Simulation summary

YAlO3 perovskite by DD-r²SCANH with spin-orbit coupling => computed band gap 8.63 eV
Ag2SiO3 (space group No. 14) by HSE => computed band gap 1.91 eV
LiBe2AlGe4S8Cl8 (space group No. 1) by HSE => computed band gap 4.00 eV
Fe2Ga5Al (space group P21) by r²SCAN => computed band gap 0.59 eV
LiZnGaGeP2S2 (space group No. 113) by HSE => computed band gap 1.85 eV
Bi2O(SeO4)2 (space group No. 2) by r²SCAN => computed band gap 3.72 eV
BaAg2SiTe4 (space group I-42m) by G0W0 with spin-orbit coupling => computed band gap 0.92 eV
BeSi3B21As3 (space group P1) by HSE => computed band gap 2.27 eV